Computed values

Compound	Space group	Functional	Superconducting transition temperature for μ* = 0.10 [K]	Superconducting transition temperature for μ* = 0.16 [K]
ScNi₃Ga₂	P6₃/mmc	r2SCAN meta-GGA	0.00	0.00
La₅B₂N₆	C2/m	r2SCAN meta-GGA	0.00	0.00
Ba₂PtCu	R3m	r2SCAN meta-GGA	0.13	0.00
tricopper silicide	Imm2	r2SCAN meta-GGA	0.00	0.00
α-zirconium monosilicide	-	r2SCAN meta-GGA	0.00	0.00
CaNiGa₂	Cmcm	r2SCAN meta-GGA	0.57	0.00
Ti3S4	P63/m	r2SCAN meta-GGA	0.00	0.00
YbZn₂Sb₂	P3̄m1	r2SCAN meta-GGA	0.00	0.00
Hf₅ZnSb₃	P6₃/mcm	PBEsol with spin–orbit coupling	0.00	0.00
Ba₂IrCu	R3m	PBEsol with spin–orbit coupling	0.00	0.00
Ir3Cu	R-3m	PBEsol with spin–orbit coupling	0.15	0.00
Ni₃Sn₄	C2/m	r2SCAN meta-GGA	0.00	0.00
LuNi₄Cd	F4̄3m	r2SCAN meta-GGA	0.00	0.00
CuAuSn	I4/mmm	PBEsol with spin–orbit coupling	0.62	0.14
HfNi₄As₂	P4₂/mnm	r2SCAN meta-GGA	1.2	0.25
Nb₂VC₂	C2/m	r2SCAN meta-GGA	0.78	0.00
dimolybdenum carbide	Pbcn	r2SCAN meta-GGA	8.5	4.5
CaPd4Si2	P42/mnm	r2SCAN meta-GGA	0.62	0.00
Nb₂Si	I4/mcm	r2SCAN meta-GGA	0.77	0.10
Ta₅Si	Cmmm	r2SCAN meta-GGA	0.98	0.20
Mg4AuIn2	I4/mmm	r2SCAN meta-GGA	0.16	0.00
TaGe	P2₁3	PBEsol with spin–orbit coupling	0.13	0.00
Ba4PdZn3	Pmm2	r2SCAN meta-GGA	2.3	1.2
ScPdGe	P-62m	r2SCAN meta-GGA	3.7	1.7